The (312) surface of Nb6SnSb (space group Pm-3) was studied in r²SCAN, where its surface energy γ equals 2.17 J/m^2.
The (03-32) surface of LiMgAlH6 (space group P321) was studied in r²SCAN, where its surface energy γ equals 0.60 J/m^2.
Within r2SCAN+rVV10, the (110) surface of Pd2OCl2 (space group I41/amd) is found to have a surface energy γ of 0.66 J/m^2.
Within r2SCAN+U, the (100) surface of perovskite KNiF3 (space group Pm-3m) is found to have a surface energy γ of 0.61 J/m^2.
the cubic boron arsenide(3 1 1) surface (space group F-43m) was studied in r²SCAN (remark: may be polar), where its surface energy γ equals 1.64 J/m^2.
Within GGA-PBEsol, the AgSn<sub>3</sub>P<sub>4</sub>(2 1 0) surface (space group Pm-3m) is found to have a surface energy γ of 0.64 J/m^2.
the Li<sub>9</sub>Nb<sub>3</sub>Cd<sub>2</sub>(0 0 1) surface (space group P4/mmm) (alt. termination) was studied in GGA-PBEsol, where its surface energy γ equals 0.51 J/m^2.
the alpha-PbO2-type magnesium hydride(1 1 1) surface was studied in r²SCAN, where its surface energy γ equals 0.62 J/m^2.
the beta-cesium chloride(1 1 0) surface was studied in r2SCAN+rVV10, where its surface energy γ equals 0.23 J/m^2.
The (0001) surface of NaSn2P2 (space group R-3m) was studied in r²SCAN, where its surface energy γ equals 0.54 J/m^2.
Within GGA-PBEsol, the ScCuCd(11-21) surface (space group P-62m) (alt. termination) is found to have a surface energy γ of 1.34 J/m^2.
The (100) surface of KI (space group Fm-3m) was studied in r2SCAN+rVV10, where its surface energy γ equals 0.16 J/m^2. Experiment gives KI (Fm-3m) a surface energy of 0.139 J/m² ((001) face, extrapolated to 0 K, cleavage or contact angle).
Within r²SCAN, the (110) surface of BN (space group F-43m) is found to have a surface energy γ of 2.98 J/m^2.
The (112) surface plane of tetragonal PrPd2Si2 (space group I4/mmm) was studied in r²SCAN, where its surface energy γ equals 1.36 J/m^2.
The (210) surface of Nd3InC (space group Pm-3m) was studied in r²SCAN, where its surface energy γ equals 1.16 J/m^2.
the Sn<sub>9</sub>P<sub>8</sub>S(1 1 0) surface (space group I4/mmm) was studied in GGA-PBEsol, where its surface energy γ equals 0.48 J/m^2.